First-principles data

## monoclinic PtMgBi$_2$O$_6$ (P2$_1$/c, no. 14)
r²SCAN results
Fröhlich polaron coupling constant for holes: 2.66
hole polaron binding energy: 132 meV
polaronic hole mass: 2.7 m_e
average LO phonon energy: 48 meV